* FeNi14As (space group P4/mmm): DFT-r2SCAN electrons per atom (filled shells, As 4p) 3.8, band centre from the Fermi level (filled shells, As 4p) -5.90 eV
* Sr2Ir4GaSn3 (space group P-4m2): DFT-r2SCAN electrons per atom (filled shells, Ir 5d) 8.3, band centre from the Fermi level (filled shells, Ir 5d) -2.50 eV, electrons per atom (filled shells, Ga 4s) 1.3, band centre from the Fermi level (filled shells, Ga 4s) -6.56 eV, electrons per atom (filled shells, Ga 4p) 2.1, band centre from the Fermi level (filled shells, Ga 4p) -3.47 eV
* NaIn(IO3)4 (space group P21/c): r2SCAN+rVV10 electrons per atom (filled shells, In 5s) 0.5, band centre from the valence band top (filled shells, In 5s) -5.65 eV, electrons per atom (filled shells, In 5p) 0.8, band centre from the valence band top (filled shells, In 5p) -4.05 eV, electrons per atom (filled shells, I 5p) 2.2, band centre from the valence band top (filled shells, I 5p) -5.04 eV
* TiCu6Al6 (space group Immm): DFT-r2SCAN electrons per atom (filled shells, Ti 3d) 3.0, band centre from the Fermi level (filled shells, Ti 3d) -1.45 eV, electrons per atom (filled shells, Cu 3d) 9.7, band centre from the Fermi level (filled shells, Cu 3d) -3.97 eV, electrons per atom (filled shells, Al 3p) 2.5, band centre from the Fermi level (filled shells, Al 3p) -4.00 eV